DFT results

one-shot HSE06 on r2SCAN+rVV10 orbitals and geometries gives a free-standing (0001) film of 8 cation layers cut from α (corundum, R-3c) Al2O3 (indexed on a 4.8 × 4.8 × 13.0 Å cell, with 2 HF taken up on each face per 20 Å² cell) (remark: not checked against measurements; the lowest empty level may be a vacuum state; sensitive to the arrangement of H; the k-mesh can miss a band edge) an E_vac − E_CBM at the surface with the higher vacuum level of 2.10 eV, a χ (surface with lower E_vac) of 0.61 eV and a theoretical energy gap (counting any surface states) of 6.06 eV. B2GP-PLYP-D3(BJ)//ωB97X-D3(BJ) gives gaseous InMeF2 (name: difluoro(methyl)indium) (remark: not checked against measurements) a VIE of 11.70 eV, a first adiabatic ionization energy of 10.53 eV, an EA_v of 0.30 eV, an adiabatic electron affinity (EA_a) of 1.39 eV and a first VDE of the corresponding monoanion of 2.36 eV.